According to RPBE ΔSCF on r2SCAN+rVV10 geometries, an S atom (in OS; bonded to O, and to 3 Rh of the surface) of reacted SOCl2 (split into OS (on Rh) and 2 × Cl (on Rh)) on adsorbate-free Rh(111) (adsorbed at a surface density of 1.01 × 10¹⁴ per cm²) (remark: other products may be lower) has a core-level S 2p3/2 binding energy (from the Fermi level, calibrated to one measured line) of 163.93 eV.

According to r2SCAN ΔSCF on r2SCAN+rVV10 geometries, a surface S atom (bonded to H and Zn, and to Hf of the adsorbate; accepting an H bond from S, donating an H bond to S; level with the adsorbate-free surface's top heavy atom) beside the adsorbed product of the step S-H* + Hf(NMe2)4 → S-Hf(NMe2)3* + HNMe2 on zinc-blende ZnS(110), with one H2S for each top Zn, a third of them split into SH and H (adsorbed at a surface density of 0.82 × 10¹⁴ per cm²) (remark: its lab check passed, but had no case like this; the surface is metastable, as it has a lower form; the product may have lower forms) has a core-level S 2p3/2 binding energy (from the vacuum level of the adsorbate-free surface, calibrated to one measured line) of 166.64 eV, a core-level S 2p3/2 binding-energy shift (relative to the substrate's own line) of 0.27 eV, an initial-state part of the S 2p3/2 shift (relative to the substrate's own line) of -0.26 eV and a final-state (screening) part of the S 2p3/2 shift (relative to the substrate's own line) of 0.53 eV.

According to r2SCAN ΔSCF on r2SCAN+rVV10 geometries, an S atom (in SH; bonded to H, and to Al of the surface) of reacted H2S (split into SH (on Al) and H (on O)) on bare (0001) surface of α-Al2O3 (adsorbed at a surface density of 0.73 × 10¹⁴ per cm²) (remark: its lab check passed, but had no case like this; other products may be lower) has a core-level S 2p3/2 binding energy (from the vacuum level of the adsorbate-free surface, calibrated to one measured line) of 166.95 eV.

At the PBEsol ΔSCF on r2SCAN+rVV10 geometries level, an S atom (in FS; bonded to F, and to Si and Co of the surface) of reacted SF4 (split into FS (on Co and Si) and 3 × F (on Si)) on CoSi2(111) (bare, Si-Co-Si termination) (adsorbed at a surface density of 0.91 × 10¹⁴ per cm²) (remark: its lab check passed, but had no case like this; other products may be lower) shows a core-level S 2p3/2 binding energy (from the Fermi level, calibrated to one measured line) of 163.17 eV.

At the RPBE ΔSCF on r2SCAN+rVV10 geometries level, an S atom (bonded to 3 Ru of the surface) of reacted COS (split into CO (on Ru) and S (on Ru)) on adsorbate-free Ru(0001) (adsorbed at a surface density of 0.99 × 10¹⁴ per cm²) (remark: its lab check passed, but had no case like this; other products may be lower) shows a core-level S 2p3/2 binding energy (from the Fermi level, calibrated to one measured line) of 161.59 eV.

According to PBEsol ΔSCF on r2SCAN+rVV10 geometries, an S atom (in SH; bonded to H, and to Zn of the surface; accepting an H bond from O) of reacted H2S (split into SH (on Zn) and H (on O)) on hydroxylated wurtzite ZnO(0001), with 5.6 bridging OH per nm² (coverage 0.92 per nm²) (remark: its lab check passed, but had no case like this; the slab has an unscreened polarization field; the slab's own field lowers the top's lines by roughly 0.2 eV against the substrate's; other products may be lower) has a core-level S 2p3/2 binding energy (from the vacuum level of the adsorbate-free surface, calibrated to one measured line) of 165.37 eV.

According to PBEsol ΔSCF on r2SCAN+rVV10 geometries, an S atom (bonded to 2 Ni and 2 Al of the surface) of adsorbed atomic S on clean (110)-oriented NiAl surface (adsorbed at a surface density of 1.08 × 10¹⁴ per cm²) (remark: its lab check passed, but had no case like this) has a core-level S 2p3/2 binding energy (from the Fermi level, calibrated to one measured line) of 161.63 eV.

According to r2SCAN ΔSCF on r2SCAN+rVV10 geometries, an S atom (in CH3O3S; bonded to 3 O and C) of reacted MeSO3H (split into CH3O3S (on Mo) and H (on O)) on Mo(110), with half a layer of O in threefold hollows (2×1) (coverage 0.89 per nm²) (remark: its lab check passed, but had no case like this; other products may be lower) has a core-level S 2p3/2 binding energy (from the Fermi level, calibrated to one measured line) of 168.70 eV.